Ta(110) slab, initially bare, with Cl surface coverage of 19.6 atoms per square nanometre, surface unit cell of 0.92 nm² by r2SCAN+rVV10 (remark: a rebuilt layer, which a real surface needn't reach; from a provisional projection) -> mean ICOHP of the intact back bonds to Ta before the modification (surface Ta bonded to 1 Cl of the added atoms) -2.14 eV, mean ICOHP of the intact back bonds to Ta after the modification (surface Ta bonded to 1 Cl of the added atoms) -2.17 eV